Computed values

## PbBi2Te4, free-standing 2D crystal
GGA-PBEsol results
a: 4.393 angstrom
average nearest-neighbor distance ⟨d_NN⟩: 3.107 angstrom
z_max − z_min of the atomic positions: 11.26 angstrom